Computed values

| compound | symmetry | theory | cell volume per atom [Å3/atom] |
|---|---|---|---|
| Cd3Be2Se5 | #44 | PET-OMat-S (machine-learned potential) | 24 |